First-principles data

When a complex of W at the Hf position and Al at the Hf position in monoclinic HfO2 (charge -2, spin 3/2, about C1 symmetry, nucleus: Hf with 7 O at 2.02 to 2.27 Å, 3.36 Å from the atom with the most spin) is calculated with HSE06 hybrid DFT (remark: hardly checked against measurements for such a metal; the isotropic part lacks core polarization), the Hf-177 isotropic HFCC is 7.30 MHz and the dipolar ¹⁷⁷Hf hyperfine coupling constant T (A∥ = a_iso + 2T) is -0.24 MHz.
When a complex of P at the Si position and B at the Si position in HfSiO4 (No. 141) (charge +1, spin 1/2, about Cs symmetry, nucleus: Hf with 8 O at 2.07 to 2.34 Å, 3.91 Å from the atom with the most spin) is calculated with PBEsol on HSE06 geometries (remark: the isotropic part lacks core polarization), the Hf-177 isotropic HFCC is -3.95 MHz and the dipolar ¹⁷⁷Hf hyperfine coupling constant T (A∥ = a_iso + 2T) is 0.19 MHz.
When Rh on Hf's site in HfZrO4 (Pc) (polar orthorhombic phase, Hf and Zr in alternate (001) planes, charge -2, spin 1/2, about C1 symmetry, nucleus: Hf with 7 O at 2.07 to 2.24 Å, 3.55 Å from the atom with the most spin) is calculated with PBEsol on HSE06 geometries (remark: hardly checked against measurements for such a metal; the isotropic part lacks core polarization), the Hf-177 isotropic HFCC is -1.35 MHz and the dipolar ¹⁷⁷Hf hyperfine coupling constant T (A∥ = a_iso + 2T) is 0.28 MHz.